First-principles data

We ran r2SCAN on Ca2IrPd3Si4 (space group P-4m2, No. 115) and found that its mean Ca Bader volume is 12.9 Å³, its mean Ir Bader volume is 23.7 Å³, its mean Pd Bader volume is 20.9 Å³ and its mean Si Bader volume is 14.7 Å³. We ran r2SCAN+rVV10 shifted to the HSE06 gap on C10H16N6O6 (space group P21/c) and found that its refractive index extrapolated to infinite wavelength is 1.66, its high-frequency relative permittivity is 2.75, its refractive index at 589 nm is 1.68, its birefringence Δn at long wavelengths is 0.242, its birefringence (λ = 589 nm) is 0.258 and its Abbe number is 43.